First-principles data

monoclinic K3CeSb2S8 (space group No. 14) by HSE06 → largest spin moment on one atom 0.980 μB